Si(100)-(2×1), with one H on each dimer atom, surface Si atom (bonded to H and 2 Si, and to Cl of the adsorbate; 0.1 Å above the adsorbate-free surface's top heavy atom) beside adsorbed atomic Cl, coverage 0.85 per nm²
functional: r²SCAN+rVV10
remark: a bond of the surface opens
bond length d(Si-H): 1.49 Å
bond length d(Si-Si): 2.35 Å
bond length between surface Si and adsorbate Cl: 2.08 Å